Simulation summary

Calculations on the complex formed by substitutional boron on the aluminum site and substitutional calcium on the aluminum site in 2H-AlN (charge 0, spin 1/2, about Cs symmetry, nucleus: Al with 4 N at 1.87 to 1.92 Å, 1.92 Å from the atom with the most spin) with HSE06 (remark: the isotropic part lacks core polarization) yield an isotropic component of the aluminum-27 hyperfine interaction of -24.6 MHz and a ²⁷Al anisotropic hyperfine constant b (A∥ = a + 2b) of 1.11 MHz. Calculations on the complex formed by substitutional silicon on the aluminum site and substitutional zirconium on the aluminum site in sapphire (Al2O3) (charge -1, spin 1/2, about C1 symmetry, nucleus: Al with 6 O at 1.73 to 2.03 Å, 2.89 Å from the atom with the most spin) with DD-PBE0 on HSE06 geometries (remark: this charge is never the stable one; the isotropic part lacks core polarization) yield an isotropic component of the aluminum-27 hyperfine interaction of 25.3 MHz and a ²⁷Al anisotropic hyperfine constant b (A∥ = a + 2b) of 0.78 MHz.